DFT results

At the r2SCAN+rVV10 on rescaled rev-vdW-DF2 geometries level, atomic fluorine incorporated interstitially just below the Si-terminated (011) facet of IrSi (axes b < a < c, 1.3 F atoms/nm², most stable site up to 2.15 Å deep) (remark: the same calculation in rev-vdW-DF2 missed its lab check on pure metals; a host atom moved far off its site) shows a fluorine incorporation energy for μ_F = E(HF) − ½ E(H2) (gas-phase references, negative if exothermic) of 2.37 eV and an energy difference ΔE with respect to F at the surface adsorption site of 4.20 eV.
According to rev-vdW-DF2, subsurface interstitial F under the Al-terminated θ-CuAl2(001) surface (1.4 F atoms/nm², most stable site 2.15 to 5 Å deep) (remark: this method missed its lab check on pure metals) has a fluorine incorporation energy for μ_F = E(HF) − ½ E(H2) (gas-phase references, negative if exothermic) of -0.51 eV.
According to RPBE on rescaled rev-vdW-DF2 geometries, subsurface fluorine occupying an interstitial position in Ti(0001) (most stable subsurface site within 2.15 Å of the surface, 1.9 F per nm²) (remark: the same calculation in rev-vdW-DF2 missed its lab check on pure metals; magnetic, but relaxed without spin) has a fluorine incorporation energy for μ_F = E(HF) − ½ E(H2) (gas-phase references, negative if exothermic) of 0.18 eV and an energy difference ΔE with respect to F at the surface adsorption site of 2.77 eV.
At the RPBE on rescaled rev-vdW-DF2 geometries level, subsurface hydrogen occupying an interstitial position in Rh(110) (H areal density 1.6 nm⁻², energetically preferred site between 2.15 and 4.3 Å deep) shows an absorption energy of H relative to ½ H2(g) (negative = exothermic) of 0.42 eV.
According to BEEF-vdW on rescaled rev-vdW-DF2 geometries, subsurface nitrogen occupying an interstitial position in Mo(100) (N areal density 1.3 nm⁻², energetically preferred site between 2.15 and 4.3 Å deep) (remark: the same calculation in rev-vdW-DF2 missed its lab check on pure metals) has an energy of absorption per N atom from NH3 gas with release of 3/2 H2 gas (negative if exothermic) of 1.28 eV.
At the BEEF-vdW on rescaled rev-vdW-DF2 geometries level, subsurface phosphorus occupying an interstitial position in Ir(100) (most stable subsurface site within 2.15 Å of the surface, 1.7 P per nm²) (remark: the same calculation in rev-vdW-DF2 missed its lab check on pure metals; the real surface reconstructs, unlike this one; a host atom moved far off its site) shows an energy of absorption per P atom from PH3 gas with release of 3/2 H2 gas (negative if exothermic) of -0.04 eV.
At the rev-vdW-DF2 level, interstitial C beneath the mixed Si/Ti-terminated (131) surface of C54 TiSi2 (axes a < b < c, 1.4 C atoms/nm², most stable site 2.15–4.3 Å below the surface) (remark: this method missed its lab check on pure metals) shows an energy of absorption of carbon with respect to gaseous CH4 minus 2 H2 (negative when exothermic) of 2.76 eV and an energy difference ΔE with respect to C at the surface adsorption site of 1.04 eV.
At the RPBE on rescaled rev-vdW-DF2 geometries level, atomic phosphorus incorporated interstitially just below the Si-terminated (110) facet of Mo3Si (most stable subsurface site within 2.15 Å of the surface, 1.5 P per nm²) (remark: the same calculation in rev-vdW-DF2 missed its lab check on pure metals; a host atom moved far off its site; metastable, as a structure with a displaced host atom lies lower) shows an energy of absorption per P atom from PH3 gas with release of 3/2 H2 gas (negative if exothermic) of 1.95 eV and an energy difference ΔE with respect to P at the surface adsorption site of 2.90 eV.
According to r2SCAN+rVV10 on rescaled rev-vdW-DF2 geometries, subsurface interstitial O under the Co/Si-terminated CoSi2(110) surface (1.2 O atoms/nm², most stable site up to 2.15 Å deep) (remark: the same calculation in rev-vdW-DF2 missed its lab check on pure metals) has a ΔE_abs of O vs. gas-phase H2O − H2 (negative = exothermic) of 1.41 eV and an energy difference ΔE with respect to O at the surface adsorption site of 2.72 eV.
At the rev-vdW-DF2 level, subsurface interstitial C under the Al-terminated NiAl(100) surface (1.5 C atoms/nm², most stable site up to 2.15 Å deep) (remark: this method missed its lab check on pure metals; the clean slab may be magnetic; a host atom moved far off its site; metastable, as a structure with a displaced host atom lies lower) shows an energy of absorption of carbon with respect to gaseous CH4 minus 2 H2 (negative when exothermic) of 3.15 eV.
At the BEEF-vdW on rescaled rev-vdW-DF2 geometries level, interstitial B beneath the Al-terminated (110) surface of γ-TiAl (indices of the four-atom cell, 1.5 B atoms/nm², most stable site up to 2.15 Å deep) (remark: the same calculation in rev-vdW-DF2 missed its lab check on pure metals) shows an energy of absorption per B atom from BH3 gas with release of 3/2 H2 gas (negative if exothermic) of -0.82 eV and an energy difference ΔE with respect to B at the surface adsorption site of -0.62 eV.
According to rev-vdW-DF2, subsurface hydrogen occupying an interstitial position in Ru(0001) (H areal density 1.7 nm⁻², energetically preferred site between 2.15 and 4.3 Å deep) has an absorption energy of H relative to ½ H2(g) (negative = exothermic) of 0.40 eV.